Simulation summary

We ran DFT (r2SCAN) on rhombohedral CaHgBr₃ (R3c, No. 161) and found that its ΔH_f is -1.50 eV per atom.